Q: What does rev-vdW-DF2//r²SCAN+rVV10 give for the reaction [C4H9S]* + TaCl5 → Cl* + [C4H9S]TaCl4 at a full inhibitor layer of butanethiol (bound by BuSH → C4H9S* + ½ H2; 6.1 per nm²) on bare W(110) (1.48 nm² cell) (remark: not checked against measurements; from a constrained structure, not a true saddle)?
A: The transition-state energy relative to the separated reactants is 3.00 eV and the activation energy from the adsorbed state is 3.61 eV.

Task: estimate the r²SCAN+rVV10 result for the reaction O-[C3H9Si]* + ZrCp(NMe2)3 → O-Zr(C5H5)(NMe2)2* + [C3H9Si]NMe2 (ZrCp(NMe2)3 = (cyclopentadienyl)tris(dimethylamido)zirconium) at a full inhibitor layer of (dimethylamino)trimethylsilane (bound by SiMe3(NMe2) + H* → SiC3H9* + C2H7N; 2.5 per nm²) on amorphous HfO2 film surface with an areal OH density of 6.7/nm² (1.19 nm² supercell) (remark: not checked against measurements; a higher saddle may lie on the way; from a constrained structure, not a true saddle; one patch of a glass that a learned potential made).
Answer: transition-state energy relative to the separated reactants 2.04 eV and activation energy from the adsorbed state 2.82 eV

Q: What does rev-vdW-DF2//r²SCAN+rVV10 give for the reaction Ru(EtCp)2 → C14H17Ru* + H* (by C-H scission; Ru(EtCp)2 = bis(ethylcyclopentadienyl)ruthenium) at a full inhibitor layer of (dimethylamino)dimethyl(octyl)silane (bound by SiMe2(nOct)(NMe2) → SiC12H28N* + ½ H2; 1.3 per nm²) on bare copper(111) (1.48 nm² supercell) (remark: not checked against measurements; an unconfirmed saddle; the inhibitors move aside, over an unknown barrier)?
A: The transition-state energy relative to the separated reactants is 1.23 eV, the activation energy from the adsorbed state is 1.91 eV and the inhibitor-induced shift in transition-state energy (inhibited minus uninhibited surface, each at its best site) is 0.89 eV.

Task: estimate the rev-vdW-DF2//r²SCAN+rVV10 result for the reaction [C6H5N]H* + Hf(NMe2)4 → [C6H5N]Hf(NMe2)3* + HNMe2 (Hf(NMe2)4 = tetrakis(dimethylamido)hafnium) at a full inhibitor layer of aniline (bound by aniline → C6H6N* + ½ H2; 4.0 per nm²) on ruthenium (0001) surface with an ordered (2×2) oxygen adlayer in hcp hollows at 1/4 monolayer coverage (1.76 nm² supercell) (remark: not checked against measurements; from a constrained structure, not a true saddle).
Answer: transition-state energy relative to the separated reactants 3.78 eV and activation energy from the adsorbed state 4.39 eV